hybrid DFT (HSE06) gives the (11-20) facet of Bi2 O6 Sr1 (space group P-31m, no. 162) (film thickness 8.4 Å) a CBM depth below vacuum of 5.81 eV.
DFT (PBEsol) gives the (100) surface of CeZnSbO (space group P4/nmm) (4.1 Å film) a vacuum work function of 3.58 eV.
DFT (r2SCAN) predicts that the (010) facet of Al1 Ga1 S3 (space group Cc, no. 9) (film thickness 6.4 Å) has an average nearest-neighbor distance of 2.233 Å and a slab thickness between the outermost nuclei of 4.901 Å.
SevenNet-0 (machine-learned potential) gives antimony incorporated on the silicon sublattice (SbSi) in La1 Ru1 Si1 (space group P4/nmm, no. 129) (1 in every 8 substituted) a substitutional energy of 0.15 eV.
DFT (PBEsol) gives arsenic incorporated on the germanium sublattice (AsGe) in Ge1 Si7 (space group P-42m, no. 111) (doped at 1 in 4, biaxially strained by -2.25% in the (001) plane) a length of lattice vector a of 5.335 Å, a c-axis lattice parameter of 5.579 Å, a mean dopant–neighbour distance over the 4 closest atoms of 2.405 Å and a lattice volume change on a per-atom basis of 0.105 %.
DFT (PBEsol) gives Co2 Cu2 Ni1 (space group Immm, no. 71) a formation energy from the elements of 0.10 eV per atom.
DFT (PBEsol) gives a neutral vacancy on the barium sublattice (VBa) in Ba1 Cl4 Sr1 (space group P4/mmm, no. 123) (calculated in a cell of 24 atoms) a net spin magnetisation per cell of 1.92 Bohr magnetons and a maximum local spin moment of 0.142 Bohr magnetons.
DFT (PBEsol) predicts that Cd1 S2 Zn1 (space group P3m1, no. 156) has a length of lattice vector a of 3.935 Å, a c-axis lattice parameter of 6.528 Å, a volumetric mass density of 4.588 g cm⁻³, an average nearest-neighbor distance of 2.372 Å and a shortest interatomic distance d_min of 2.314 Å.
DFT (PBE) predicts that the (100) facet of Ni1 Si2 Ti1 (space group Pmn21, no. 31) (film thickness 5.7 Å) has an average nearest-neighbor distance of 2.417 Å, a slab thickness between the outermost nuclei of 4.099 Å and a shortest interatomic distance d_min of 2.312 Å.
DFT (PBE) predicts that a neutral vacancy on the selenium sublattice (VSe) (site 4 of 6) in Hf1 Se3 Ta1 Te1 (space group Pm, no. 6) (calculated in a cell of 24 atoms) has a N(E) within ~0.4 eV of E_F of 0.514 states/eV per atom.
DFT (PBEsol) gives MgGeN2 (magnesium germanium nitride) (space group P3m1, no. 156) a V/N of 12.0 A^3/atom.
RPBE gives mercury incorporated on the gallium sublattice (HgGa) (site 2 of 2) in Al2 Ga1 N3 (space group Cm, no. 8) (1 in every 6 substituted) a net spin magnetisation per cell of 1 Bohr magnetons and a maximum local spin moment of 0.146 Bohr magnetons.
DFT (PBE) predicts that the (11-20) facet of CrSi (chromium monosilicide) (space group P63/mmc, no. 194) (film thickness 8.3 Å) has a surface energy of 0.71 J/m2.
DFT (PBE) predicts that the (100) surface of PbSi2Ge3 (space group I-4m2) (4.1 Å film) has a vacuum work function of 4.28 eV.
SevenNet-l3i5 (machine-learned potential) predicts that the (100) surface of GeSi2C2Sn (space group Imm2) (6.2 Å film) has a surface energy of 1.31 J/m2.
DFT (r2SCAN) predicts that a neutral selenium self-interstitial (Se_{i}) in zinc blende beryllium selenide (space group F-43m, no. 216) (beryllium-rich, 32 atoms/cell) (remark: doubtful) has an E_f of 6.20 eV.